DFT results

Within DD-RSH-CAM, an Au_B center in zinc-blende boron phosphide is found to have a minimum Au–P interatomic distance in charge state +2 of 2.25 Å, an Au displacement from the ideal lattice site, charge state +2 of 0.22 Å, a minimum Au–P interatomic distance in charge state +1 of 2.25 Å, an Au displacement from the ideal lattice site, charge state +1 of 0.18 Å, a minimum Au–P interatomic distance in charge state 0 of 2.25 Å and an Au displacement from the ideal lattice site, charge state 0 of 0.13 Å.